Simulation summary

Compound  System  Functional  Remark  Co 2p3/2 binding energy (referenced to the Fermi level, calibrated to one measured line) [eV]
bare CoSi2(111), ending in a Si-Co-Si trilayer  surface Co atom (bonded to H and 7 Si; 0.6 Å below the adsorbate-free surface's top heavy atom) beside reacted HBr (split into Br (on Co and Si) and H (on Co)), coverage 0.91 per nm²  r2SCAN ΔSCF on r2SCAN+rVV10 geometries  its lab check passed, but had no case like this; its calibration, in a metal, may not carry over; other products may be lower  778.54
bare Co(0001)  surface Co atom (bonded to 2 H and 9 Co; 0.1 Å above the adsorbate-free surface's top heavy atom) beside reacted CoCp2 (split into C10H8Co (on Co) and 2 × H (on Co)), coverage 1.19 per nm²  RPBE ΔSCF on r2SCAN+rVV10 geometries  its lab check passed, but had no case like this; its calibration, in a metal, may not carry over; other products may be lower; about the mean of a spin-split line  778.17